Calculated properties

At the ωB97M-V//PBE0-D3(BJ) level, the gas-phase reaction Hf(OMe)4 + H2O → Hf(OH)(OMe)3 + MeOH (remark: not checked against measurements) shows a G(products) − G(reactants) at 298 K and 1 bar of -6 kJ mol⁻¹, a G(products) − G(reactants) at 500 K and 1 bar of -16 kJ mol⁻¹ and a G(products) − G(reactants) at 700 K and 1 bar of -28 kJ mol⁻¹.